Computed values

* P21/c monoclinic phase of Hf0.5Zr0.5O2 with Mg dopants at 3.12% of cation sites and charge-neutralizing O vacancies at 1.56% of sites, in-plane lattice fixed to the polar phase's (001) plane at +3% biaxial strain, most stable orientation of this phase, one Zr16Hf15MgO63 special quasirandom structure: r²SCAN+rVV10 Mg effective coordination number 5.6, mean bond length at Mg sites 2.129 Å, Hf effective coordination number 6.6, mean bond length at Hf sites 2.129 Å, Zr effective coordination number 6.6, mean bond length at Zr sites 2.141 Å
* ZrO2:Mg (Pca2₁, 3.12% cation-site substitution, 1.56% of O sites vacant for charge balance), (111) growth plane, +2% biaxial strain, disorder represented by a single quasi-random Zr31MgO63 supercell: r²SCAN+rVV10 Mg effective coordination number 5.3, mean bond length at Mg sites 2.116 Å, Zr effective coordination number 6.5, mean bond length at Zr sites 2.150 Å, O effective coordination number 3.3, mean bond length at O sites 2.150 Å
* tetragonal (P42/nmc) phase of HfO2 doped with Mg on 3.12% of cation sites, with 1.56% of the O sites vacant for charge compensation, in-plane lattice fixed to the polar phase's (001) plane at 0% biaxial strain, most stable orientation of this phase, one Hf31MgO63 special quasirandom structure: r²SCAN+rVV10 (remark: the tetragonal cell is distorted, and is tetragonal only on average; the atoms moved further after the cell was relaxed, which leaves some stress) Mg effective coordination number 4.9, mean bond length at Mg sites 2.067 Å, Hf effective coordination number 6.5, mean bond length at Hf sites 2.125 Å, O effective coordination number 3.3, mean bond length at O sites 2.125 Å
* Be-doped rock-salt MgO (2 Be replacing Mg in 16 formula units), SQS, no configurational averaging, zero stress, space group: Cm: r²SCAN+rVV10 (remark: not checked against measurements) effective coordination number (ECoN) of Mg 5.9, maximum displacement d_max of Mg from its ideal site 0.12 Å, maximum displacement d_max of O from its ideal site 0.20 Å